DFT results

Formula, Symmetry, Method, Density [g/cm³], Energy above competing phases [meV/atom]
Li3NiF6, C2/m, r2SCAN+U, 3.21, 48